Calculated properties

Task: estimate the B2GP-PLYP-D3(BJ)//ωB97X-D3(BJ) result for the gas-phase ion-pair formation e⁻ + [GaBr3]2 → GaBr3⁺ + GaBr3⁻ + e⁻ (remark: not checked against measurements).
Answer: thermochemical threshold energy at 0 K 9.42 eV

Q: What does PBEsol on r2SCAN+rVV10 geometries give for an m-HfO2 (011) slab in vacuum (P21/c, 8 cation layers) (with 3 adsorbed HCl per face in a 37 Å² surface unit cell) (remark: not checked against measurements; some molecules are loosely bound and turn easily; sensitive to the arrangement of H)?
A: The magnitude of the difference between its faces' vacuum levels is 0.00 eV.

Q: What does optB88-vdW//rev-vdW-DF2 give for the reaction Mo(PF3)* → Mo* + PF3* on Si-terminated tetragonal MoSi2(112) (remark: the same calculation in rev-vdW-DF2 missed its lab check)?
A: The activation barrier from the adsorbed reactant is 1.29 eV.

Q: What does HSE06 ΔSCF on r2SCAN geometries give for Cl on Se's site next to interstitial H in 2H-WSe2 (space group P63/mmc) (2H polytype, at the measured lattice, charge 0, atom: W with 1 H at 1.62 Å and 5 Se at 2.49 to 2.52 Å, 1.6 Å from the defect) (remark: such values missed their lab check, which had only other elements)?
A: The core-level W 4f binding-energy shift (relative to the perfect crystal) is -0.57 eV.